Computed values

DFT-r2SCAN run on Y2Th (R-3m) finished: σ_abs/V for a small spherical nanoparticle in water at λ = 400–700 nm = 12 μm²/μm³, σ_abs/V for a small spherical nanoparticle in water at λ = 700–1350 nm = 4.6 μm²/μm³
DFT-r2SCAN run on BePt4Th2Si3 (P-4m2, no. 115) finished: minimum platinum–silicon bond distance d_min = 2.41 angstrom, minimum platinum–beryllium bond distance d_min = 2.42 angstrom, minimum thorium–beryllium bond distance d_min = 3.20 angstrom
DFT-r2SCAN run on CuLa (Pm-3m, no. 221) finished: σ_abs/V for a small spherical nanoparticle in water at λ = 400–700 nm = 21 μm²/μm³, σ_abs/V for a small spherical nanoparticle in water at λ = 700–1350 nm = 8.0 μm²/μm³
DFT-r2SCAN run on ZnAc2BaO5 (I4/mcm, no. 140) finished: me* (∥ ab) = 0.63 m_e, electron effective mass along c = 2.2 m_e
r²SCAN+rVV10 run on C6H2N6O2 (P2_1/c, no. 14) finished: avg. Bader vol. (C) = 7.6 Å3, avg. Bader vol. (H) = 2.2 Å3, avg. Bader vol. (O) = 17.5 Å3, avg. Bader vol. (N) = 12.8 Å3
DFT-r2SCAN run on Cu2MgSnSe4 (P-42m) finished: L* value = 54, a* (CIELAB colour) = 2, b* = -1, C* = 2
DFT-r2SCAN run on Re2KRbO8 (C2/m, no. 12) finished: avg. Bader vol. (Rb) = 27.9 Å3, avg. Bader vol. (K) = 19.2 Å3, avg. Bader vol. (Re) = 11.9 Å3, avg. Bader vol. (O) = 19.0 Å3
DFT-r2SCAN run on Sn2Cu2Th (P4/nmm, no. 129) finished: average volume per atom = 20.8 Å³/atom